{"formula": "BaBe8As2P4 (017)", "sg": "Immm, #71", "xc": "r2SCAN+rVV10", "surface energy γ [J m-2]": 0.67}
{"formula": "ZrI3 (zirconium iodide)", "sg": "Pmmn, #59", "xc": "r2SCAN+rVV10 with independent particles and HSE06's gap, where absorption reaches 1 per μm", "remark": "by direct transitions alone, 0.29 eV above the indirect gap", "E(α = 1 μm⁻¹) [eV]": 1.10}
{"formula": "intermetallic MnHg2In4Sn2", "sg": "P2/m, #10", "xc": "r2SCAN", "bulk modulus B [GPa]": 45}
{"formula": "Hf5N4 (hafnium nitride)", "sg": "P-3m1, #164", "xc": "r2SCAN", "width of the hyperbolic energy window [eV]": 0.00, "chroma √(a*² + b*²)": 10, "L*": 80, "a*": 4, "yellowness (b*)": 9, "lowest plasma energy Ep over electric-field directions [eV]": 4.60}
{"formula": "Mg2Hf3N4 (magnesium hafnium nitride)", "sg": "R-3m, #166", "case": "(0001) slab", "xc": "r2SCAN", "surface energy γ [J m-2]": 0.97}
{"formula": "intermetallic Sr6Mg23Zn (111)", "sg": "Fm-3m, #225", "xc": "r2SCAN", "surface energy γ [J m-2]": 0.69}
{"formula": "CuHgSeI", "sg": "Pmma, #51", "xc": "r2SCAN with independent particles and HSE06's gap, where absorption reaches 1 per μm", "remark": "by direct transitions alone, 0.12 eV above the indirect gap", "E(α = 1 μm⁻¹) [eV]": 2.00}
{"formula": "NaAg2Be4Al3O10", "sg": "R-3m, #166", "xc": "r2SCAN", "magnetization M [μB/atom]": 0.00}